Simulation summary

| compound | case | theory | remark | change in the cation's energy on relaxing from the neutral's geometry [eV] |
|---|---|---|---|---|
| gaseous Hf(OMe)4(thf) | name: tetramethoxo(tetrahydrofuran)hafnium | ωB97M-V//ωB97X-D3(BJ) | - | -1.20 |
| gaseous Cu(acac)(C2Me2) | name: (acetylacetonato)(2-butyne)copper | ωB97M-V//ωB97X-D3(BJ) | - | -0.66 |
| gaseous S(OiPr)2 | name: diisopropoxosulfur | ωB97M-V//ωB97X-D3(BJ) | - | -0.69 |
| gaseous TeH(NiPr2) | name: (diisopropylamido)hydridotellurium | ωB97M-V//ωB97X-D3(BJ) | the ion is at best metastable | -0.94 |
| gaseous Mg(iPr)2 | name: diisopropylmagnesium | ωB97M-V//ωB97X-D3(BJ) | - | -0.43 |